| Crystal | Space group | Case | Theory | Remark | Work function [eV] |
|---|---|---|---|---|---|
| Al2 Pt3 | P6$_{3}$/mmc | (0001) face, 13.0 Å thick film | SOGGA | - | 4.91 |
| In3 Ir2 | - | (0001) slab, ca. 11 Å thick, outermost indium exchanged for cadmium | optB88-vdW | - | 4.15 |
| Ag1 Pt1 | R$\bar{3}$m | (10$\bar{1}$1) face, 4.8 Å thick film | GGA-PBEsol | - | 5.14 |
| Ir1 V8 | I4/mmm | (100) face, 13.3 Å thick film | GGA-PBEsol | - | 4.05 |
| Y4RuCu2Zn | R-3m | (11-20) surface, 12.2 Å film | GGA-PBEsol | - | 3.31 |
| La5P4S | I4/mmm | (001) surface, 14.9 Å film | r2SCAN+SOC | - | 3.17 |
| Ag1 Te8 V4 | F$\bar{4}$3m | (001) face, 10.9 Å thick film | r²SCAN | - | 5.20 |
| Fe1 Pd1 Si2 Y1 | I$\bar{4}$m2 | (100) face, 11.8 Å thick film | HISS | doubtful | 4.23 |